Simulation summary

## orthorhombic dicalcium germanide (No. 62), -1.5% biaxial strain parallel to (001)
r2SCAN results
longest center-to-vertex distance in the Ge coordination polyhedron: 3.540 Å
relative change in the (001) interplanar spacing: 1.058 %

## GeSi2N4 (Pm), -2.4% biaxial strain in the (100) plane
PBE results
longest center-to-vertex distance in the Ge coordination polyhedron: 1.862 Å
relative change in the (100) interplanar spacing: 1.829 %

## monoclinic GeSi$_{2}$O$_{6}$ (No. 5), -2.4% biaxial strain parallel to (001)
PBEsol results
longest center-to-vertex distance in the Ge coordination polyhedron: 1.742 Å
relative change in the (001) interplanar spacing: 0.882 %

## monoclinic ordered PtGe$_{0.25}$Si$_{0.75}$ (No. 6), uniaxial strain ε = +2.4% along [100]
PBEsol results
longest center-to-vertex distance in the Ge coordination polyhedron: 2.928 Å
average transverse strain: -0.809 %

## monoclinic SrZrCo$_{4}$Ge$_{4}$ (No. 12), +2.25% biaxial strain parallel to (010)
PBEsol results
longest center-to-vertex distance in the Ge coordination polyhedron: 2.643 Å
relative change in the (010) interplanar spacing: -2.051 %

## Si3GeSn2 (Imm2), +0.8% uniaxial strain along [001]
r2SCAN results
longest center-to-vertex distance in the Ge coordination polyhedron: 2.609 Å

## Mg6SiSnGe (Imm2)
PBE results
longest center-to-vertex distance in the Ge coordination polyhedron: 2.813 Å

## monoclinic Ge$_{2}$SiN$_{4}$ (No. 11), +1.6% biaxial strain parallel to (001)
LDA results
longest center-to-vertex distance in the Ge coordination polyhedron: 1.855 Å
relative change in the (001) interplanar spacing: -1.256 %